Q: What does PBE give for intermetallic TiMoAl₆ [#12]?
A: The lowest optical-branch frequency at the BZ center (negative for an imaginary mode) is 165.4 cm^-1.